Computed values

Calculations on CN/Si-covered δ-Ni2Si(100) (b < a < c, Ni-terminated, 7.6 Si/nm²) (surface cell area 1.05 nm²) with rev-vdW-DF2 (remark: this method missed its lab check on clean surfaces) yield a reaction energy to form it from the gases CH4, NH3 and H2 of 2.59 eV and a change in adsorption energy relative to the clean surface (positive = weaker binding) of 0.64 eV. With r2SCAN+rVV10//rev-vdW-DF2, we obtain for Al(CH3)I adsorbate on Al/Cu-terminated η2-CuAl(001) slab (axes b < c < a) (remark: the same calculation in rev-vdW-DF2 missed its lab check) a reaction energy to form it from solid aluminum and gaseous CH4, HI and H2 of -1.50 eV. Calculations on a Ge vacancy near the Si(001)/pseudomorphic Ge interface (at a depth of 8.0 Å in the Ge from interface 1, site bound to 4 Ge, Fermi energy at the Ge valence band edge, Ge as reference state) with r2SCAN (remark: one site in one model; not checked against measurements) yield an E_f (q = 0) of 1.58 eV, an E_f (q = -1) of 1.46 eV and an E_f (q = -2) of 1.52 eV. Calculations on atomic Rh adsorbed on Al/Rh-terminated RhAl(110) precovered with 3.0 I per nm² (surface cell area 1.01 nm²) with r2SCAN+rVV10//rev-vdW-DF2 (remark: the same calculation in rev-vdW-DF2 missed its lab check on clean surfaces) yield an E_form relative to bulk Rh of 0.69 eV and a change in adsorption energy relative to the clean surface (positive = weaker binding) of -0.38 eV. With RPBE//rev-vdW-DF2, we obtain for Ni(tmeda)(CH3)Cl adsorbed on Al-terminated Ni2Al3(10-11) (tmeda: tetramethylethylenediamine) (remark: the same calculation in rev-vdW-DF2 missed its lab check; a bond is so stretched that an adsorbate may be little more than its pieces) a formation energy (reference states: Ni(s), CH4(g), NH3(g), HCl(g), H2(g)) of 5.85 eV. With HSE06, we obtain for interstitial H near the interface of nitrided SiO2 on the polar faces of 4H-SiC (4.7 Å into the 4H-SiC from interface 2, the C face, (000-1), of 4H-SiC against nitrided SiO2, bonded to 1 C at charge +1, bonded to 4 Si at charge -1, Fermi level at the VBM of 4H-SiC, against H2 molecules) (remark: one site in one model; not checked against measurements) an E_f (q = +1) of 0.64 eV and an E_f (q = 0) of 2.98 eV. With r2SCAN, we obtain for interstitial O in amorphous In-Zn-O with an In/Zn atomic ratio of 2/1 (site where it relaxes to a peroxide ion in the 0 charge state, one O coordinated to In at 2.11 and 2.23 Å, the other to Zn at 1.97 Å and In at 2.20 Å, Fermi level at the CBM, relative to ½O2) (remark: a learned potential made the glass; not checked against measurements, and a related check on crystals missed; one site in one model; includes a lasting rearrangement of the glass) an E_f (q = -2) of -0.70 eV. Calculations on CH2N(CH2)CH2CH2N(ads) on CoSi2(110) with Co/Si termination with r2SCAN+rVV10//rev-vdW-DF2 (remark: the same calculation in rev-vdW-DF2 missed its lab check) yield a reaction energy to form it from the gases CH4, NH3 and H2 of 3.62 eV. With r2SCAN, we obtain for a vacant Ge site near the interface between a SiO2 layer and the underlying Si0.5Ge0.5(001) held at the in-plane lattice constant of Si (9.0 Å from interface 2 into the Si0.5Ge0.5, site bonded to 2 Ge plus 2 Si, EF at Si0.5Ge0.5 valence-band top, chemical potential from Ge) (remark: one site in one model; not checked against measurements) an E_f (q = +1) of 3.59 eV and an E_f (q = -4) of 5.29 eV. Calculations on HCOO(ads) on Ir(211) with an initial acetylacetonate coverage of 1.6 per nm² (1.82 nm² cell, acac: acetylacetonate) with rev-vdW-DF2 (remark: this method missed its lab check on clean surfaces; the layer rearranges into a lower form than its reference; the search may have missed a lower arrangement of the layer) yield a reaction energy to form it from the gases H2O, CH4 and H2 of 0.46 eV. With r2SCAN+rVV10//rev-vdW-DF2, we obtain for atomic Co adsorbed on Co/Si-terminated CoSi(100) precovered with 15.4 Si per nm² (surface cell area 1.56 nm²) (remark: the same calculation in rev-vdW-DF2 missed its lab check on clean surfaces; the surface itself rearranges; the layer is metastable; the slab's lower magnetic state isn't used) an E_form relative to bulk Co of -0.79 eV. Calculations on BH2* on Mo(110) with C5H5 preadsorbed at 2.3 nm⁻² (surface cell area 1.75 nm²) with RPBE//rev-vdW-DF2 (remark: the same calculation in rev-vdW-DF2 missed its lab check on clean surfaces) yield a formation energy referenced to gas-phase BH3 and H2 of -1.89 eV.